Task: estimate the r²SCAN result for the (100) surface of HgZnS2 (space group Pna21) (10.2 Å film).
Answer: ionization potential 6.01 eV

Task: estimate the LDA result for β-Ca$_{3}$N$_{2}$(10$\bar{1}$0) (7.1 Å thick).
Answer: ionization potential 1.15 eV